Calculated properties

Formula & Space group & System & Functional & Remark & Result \\
\hline
monoclinic HfO$_{2}$ & #14 & oxygen divacancy, at O sites with 3 Hf neighbors (average 2.08 Å) and 3 Hf neighbors (average 2.08 Å), spin moment 1 μB in the +3 charge state and 0 μB in the +2 charge state & HISS & the pair isn't bound at some charges; such barriers missed their lab check, and real ones can be far lower & Marcus capture barrier (electron capture at charge +3) 0.65 eV \\
one Ne atom on unsupported pristine monolayer MoTe$_{2}$ in the 1H phase & - & in its potential minimum located within the opening & HSE06-D3(BJ) on r2SCAN+rVV10 geometries & - & size of the largest atomic moment that opposes the main one (in its PAW sphere) 1.01 μB; size of the largest atomic moment (in its PAW sphere) 1.01 μB; computed gap between the filled and empty levels at Γ (in a periodic sheet of 63 atoms) 1.28 eV \\
HfSiO4 & I41/amd & Fe on Hf's site, charge -1, spin 5/2, about D2d symmetry, nucleus: Si with 4 O at 1.62 to 1.63 Å, 3.56 Å from the atom with the most spin, mean of 4 alike & HSE & the isotropic part lacks core polarization & isotropic ²⁹Si hyperfine coupling a -2.25 MHz; axial ²⁹Si hyperfine coupling b (A∥ = a + 2b) -0.55 MHz \\
4-atom Sb nanocluster on β-Si$_{3}$N$_{4}$(10$\bar{1}$0) whose surface holds 4.5 NH$_{2}$ and 4.5 NH per nm² & - & most stable cluster geometry obtained, surface reaction not included & HSE06+D3(BJ)//r2SCAN+rVV10 & the same calculation in r2SCAN+rVV10 missed its lab check & binding energy per atom against isolated adatoms (positive if bound) 1.97 eV; binding energy per atom against free atoms (positive if bound) 2.56 eV; energy to split into adsorbed clusters of 2 and 2 atoms 2.45 eV \\
GaP & - & Te substituting for P neighboring a P vacancy, minimum-energy configuration at every charge state & r²SCAN & not checked against measurements & relaxation volume (charge +2, Fermi level at the valence band top) 12.0 Å³; relaxation volume (charge +2, Fermi level at the conduction band bottom) 5.9 Å³; slope of the formation energy with tensile biaxial strain in the (001) plane (charge +2, Fermi level at the valence band top, minimum over orientations) -100 meV/%; slope of the formation energy with tensile biaxial strain in the (001) plane (charge +2, Fermi level at the valence band top, maximum over orientations) -28 meV/%; slope of the formation energy with tensile strain under uniaxial stress along [110] (charge +2, Fermi level at the valence band top, minimum over orientations) -63 meV/%; slope of the formation energy with tensile strain under uniaxial stress along [110] (charge +2, Fermi level at the valence band top, maximum over orientations) 36 meV/% \\
m-ZrO$_{2}$ & - & Sn substituting for Zr, charge -1, spin 1/2, about C1 symmetry, nucleus: Zr with 7 O at 2.07 to 2.27 Å, 3.52 Å from the atom with the most spin & PBEsol on HSE06 geometries & this charge is never the stable one; the isotropic part is numerically unsure by about 3 MHz; the isotropic part lacks core polarization & isotropic ⁹¹Zr hyperfine coupling a 5.05 MHz \\
amorphous Ga-Zn oxide (Ga:Zn = 5:1) & - & Ga atom (bonded to 4 O; 3.30 Å from the defect) at interstitial H (charge -1; as a hydroxyl; nearest metals Zn at 2.3 Å, Ga at 2.3 Å, Ga at 2.4 Å, Ga at 2.7 Å and Ga at 3.0 Å) & HSE06 on r2SCAN geometries & such values missed their lab check; a learned potential made the glass; metals trap two of the electrons; includes a lasting rearrangement of the glass; the sign means little, as η is near 1 & quadrupole coupling C_Q of ⁷¹Ga -20.5 MHz \\
SiO2 on Si(001) (model 3) & - & O atom (bonded to 2 Si at 1.62 to 1.64 Å with an angle of 146°; 4.3 Å from the defect's centre; 0.5 Å into the amorphous SiO2 from the interface) at a Si vacancy with added 2 H (charge -1; spin moment 1 μB; 3.4 Å into the Si from the interface) in a stack & PBEsol ΔSCF on HSE06 geometries & atoms' shifts narrowly missed their lab check; one small model of the interface & initial-state part of the O 1s shift (relative to the mean line inside the amorphous SiO2 without the defect) -0.23 eV; final-state (screening) part of the O 1s shift (relative to the mean line inside the amorphous SiO2 without the defect) -0.90 eV \\
the transition state of the gas-phase abstraction Ir(EtCp)(CO)2 + OH → Ir(cyclo[C(CHCH3)CHCHCHCH])(CO)2 + H2O & - & doublet path & ωB97X-D3(BJ) & - & C-H distance (breaking bond) 1.18 Å; C-H Mayer bond order (breaking bond) 0.73; O-H distance (forming bond) 1.39 Å; O-H Mayer bond order (forming bond) 0.30 \\
clean Ir(111) & - & ordered monolayer of the carboxylic acid C3H6O2 (R-COOH → RCOO* + ½ H2, R = ethyl) & BEEF-vdW on rev-vdW-DF2 geometries & not checked against measurements; a thicker slab probably binds a little more strongly; a small difference, which magnifies errors & reaction energy per added molecule (on going from 3.93 to 4.49 per nm², negative if favourable) -0.7 eV; reaction energy per added molecule (on going from 4.49 to 5.24 per nm², negative if favourable) -0.2 eV \\
CH$_{3}$CH$_{2}$CHC adsorbed on Al/Cu-terminated θ-CuAl$_{2}$(101) & - & - & rev-vdW-DF2 & this method missed its lab check & formation energy (against CH4(g) and H2(g)) 3.76 eV \\
rutile TiO$_{2}$ & - & Ni substituting for Ti, overall spin moment 0 μB when the defect charge is 0, 1 μB when it is -1 & HSE & the same atoms are lower as another defect; the spin is unsure; depends on the cell's size; the host itself traps this carrier about as well & transition level above valence band (0/-1) 0.44 eV; transition level below conduction band (0/-1) 2.98 eV \\
elementary step CoH(PF$_{3}$)$_{4}$* + * → Co(PF$_{3}$)$_{4}$* + H* on Co(0001) & - & - & RPBE//rev-vdW-DF2 & this method puts whole depositions too far uphill & reaction energy (each species adsorbed separately) 0.84 eV \\
NiAl & Pm-3m & under a constant hydrostatic tension of 2 GPa, in tension along [100], other stresses relaxed, stress and strain counted from the hydrostatic state & RPBE & - & true tensile stress (at 1% tensile strain) 0.84 GPa; true tensile stress (at 2.5% tensile strain) 1.88 GPa; true tensile stress (at 5% tensile strain) 3.31 GPa; true tensile stress (at 7.5% tensile strain) 4.52 GPa; true tensile stress (at 10% tensile strain) 5.55 GPa; true tensile stress (at 12.5% tensile strain) 6.52 GPa \\
Al_n cluster (n = 4) adsorbed on a 1T-phase HfS$_{2}$ monolayer & - & no reaction with the surface & HSE06+D3(BJ)//r2SCAN+rVV10 & the same calculation in r2SCAN+rVV10 missed its lab check; the flat form isn't level & energy of the heaped or upright form less the flat-lying form -0.18 eV \\
AlN & - & Li substituting for Al, overall spin moment 2 μB when the defect charge is 0, 1 μB when it is -1 & HSE & the carrier changes its orbital on the way; from an extrapolated curve; such barriers missed their lab check, and real ones can be far lower & classical capture barrier from the configuration-coordinate curves (hole capture at charge -1) 0.07 eV \\